substitutional La at the Ta site in an amorphous Ta2O5 stack between TiN(001) electrodes with 5.2 extra O/nm² (distance to the outermost electrode plane 2.9 Å, interface 1, neighbours: 1 N, 6 O, sheet density 8.6×10¹³ cm⁻²) was studied in HSE06 hybrid DFT (remark: one site in one model; includes a wider rearrangement of the stack; another form of the defect shifts it differently; only its sign was checked against measurements), where its electron injection barrier shift (positive = EWF increase) equals 0.04 eV.